[SCAN] Hf3ZrSn2O2 (#5) (remark: doubtful: it includes the strain energy of another functional's geometry): ΔH_mix relative to Hf3Zr3O2 (P321) and Hf3Sn3O2 (P321) = -73.87 meV atom⁻¹